DFT results

DFT-r2SCAN run on low-density a-InGaZnO₄ (ρ = 5.53 g/cm³), O atom (bonded to 2 In and 1 Ga; 3.83 Å from the defect) at an O vacancy holding one H (charge +1; as H on metal; the missing O was bonded to 4 In; nearest metals In at 2.2 Å, In at 2.3 Å, In at 2.5 Å, In at 2.5 Å and Ga at 3.5 Å) (remark: such values missed their lab check; a learned potential made the glass) finished: ¹⁷O quadrupole coupling constant (C_Q) = 6.90 MHz, electric field gradient asymmetry parameter = 0.16